Simulation summary

r2SCAN run on YHf₃N₄ (space group Pm3̄m) finished: modulus of rigidity = 173 GPa, Young's modulus = 422 GPa
r2SCAN run on VFeAs₂ (space group Pbcn), (101) slab, slab: large finished: r2SCAN-calculated hydrogen adsorption energy ΔE_H = -0.53 eV, ΔE_ads(OH) at the r²SCAN level = -1.429 eV, atomic hydrogen adsorption energy minus OH adsorption energy from the r²SCAN meta-GGA = 0.90 eV
r2SCAN run on MnGa7(BF4)8 (space group P1) finished: atomic volume = 14.5 Å^3/atom
r2SCAN run on Ba₃Ta₂O₈ (space group R3̄m) finished: volumetric mass density = 6.59 g/cm³, E_hull (compound itself excluded from the hull) = 51 meV atom⁻¹, cohesive energy per atom = 6.68 eV/atom
r2SCAN run on MgGa₃₅N₃₆ (space group P3m1), spin-unpolarized finished: atomic volume = 11.4 Å^3/atom
HSE06 run on SrNd₂O₄ (space group Pnma) (remark: 4f levels left out) finished: calculated band-gap energy = 4.76 eV
HSE06 run on cadmium metavanadate (CdV₂O₆) (space group C2/m) finished: calculated min. direct gap = 4.29 eV, volumetric mass density = 3.97 g/cm³, E_hull (compound itself excluded from the hull) = -17 meV atom⁻¹; vs expt.: density = 4280 kg/m³, or 4.28 g/cm³
rev-vdW-DF2 run on NdIrI (space group R3̄m) finished: elongation of the equilibrium crystal shape = 1, flatness of the crystal's equilibrium form = 8.92, Wulff area fraction of the main facet family = 81 %, average surface energy of the equilibrium crystal shape = 0.26 J m-2, Wulff shape sphericity Ψ = 0.47
HSE06 run on Ag₂CdSnSeS₃ (space group Pc) finished: atomic volume = 25.7 Å^3/atom
r2SCAN run on La₃Mn₄Sn₄ (space group Immm) finished: bulk elastic modulus = 66 GPa
HSEsol run on LiSr₄B₃N₆ (space group Im3̄m) (remark: without LO-TO splitting) finished: highest phonon wavenumber at q = 0 (without LO–TO splitting) = 1728 cm-1
HSE06 run on GeSiO4 (space group P3121) finished: calculated min. direct gap = 6.55 eV, calculated SOC-corrected band gap = 6.45 eV
PBEsol run on LuPt₂Si (space group Pnma), (101) slab finished: γ_surf = 1.66 J m-2
r2SCAN+rVV10 run on Ti₄Cd₂N (space group Fd3̄m) finished: total magnetic moment per atom = 0.00 μ_B/atom
r2SCAN+rVV10 run on alpha-strontium phosphate finished: ΔEf = -3.23 eV/atom; vs expt.: formation enthalpy = -987.3 kcal/mol (298 K)
r2SCAN run on ZrZn₂Ge₂ (space group Cmcm), (151) slab finished: vacuum work function = 4.47 eV
DD-r2SCANH with spin-orbit coupling run on langbeinite-type Rb₂Ca₂(SO₄)₃ finished: calculated band-gap energy = 10.03 eV
r2SCAN run on NiIrSi (space group Pnma) finished: ΔEf = -0.55 eV/atom
r2SCAN run on LiFeP (space group P4/nmm) finished: bulk elastic modulus = 52 GPa
HSE06 run on Ca2Fe7O11 (space group C2/m) finished: calculated band-gap energy = 0.00 eV
HSE06 run on KLiZnO₂ (space group C2/m) finished: calculated band-gap energy = 3.96 eV
r2SCAN run on ScTi₃C₄ (space group Pm3̄m), (221) slab finished: γ_surf = 2.15 J m-2
r2SCAN+rVV10 run on ThCr2Si2-type SrCo₂P₂ (space group I4/mmm) (remark: the magnetic order is undecided) finished: largest atomic magnetic moment = 0.57 Bohr magnetons, μ0M = 0.16 T, absolute spin polarisation at the Fermi level = 28 %, FM stabilisation energy against the most favourable competing order = 3 meV per magnetic atom
the study of doping limits (r2SCAN+rVV10, against HSE06's band edges) run on CdBe₄Te₅ (space group I4̄m2) finished: EC − EF at the n-type doping limit = 1.00 eV, p-type dopability limit above the valence band edge = -0.83 eV
r2SCAN run on ZrPd₂Zn (space group Pmmn) finished: ΔEf = -0.70 eV/atom
r2SCAN run on ScVO₃ (space group Pnma), neutral v_O finished: net moment change per monovacancy (ΔM_vac) = 0.00 Bohr magnetons
r2SCAN run on MgZn₄S₅ (space group P3m1), neutral V_S finished: net moment change per monovacancy (ΔM_vac) = 0.00 Bohr magnetons
r2SCAN run on Ru₄Ir₃ (space group R3̄m), (0001) slab finished: γ_surf = 2.62 J m-2
r2SCAN run on YNiIn₂ (space group Cmcm), (010) slab, spin-unpolarized finished: vacuum work function = 3.22 eV
r2SCAN run on Cs2MgF4 (space group I4/mmm) finished: ΔEf = -3.34 eV/atom
r2SCAN+rVV10 run on Zr₂InN MAX phase finished: ΔEf = -1.27 eV/atom
HSE06 run on BaPb₄Zr₅O₁₅ (space group Cm) finished: calculated SOC-corrected band gap = 3.98 eV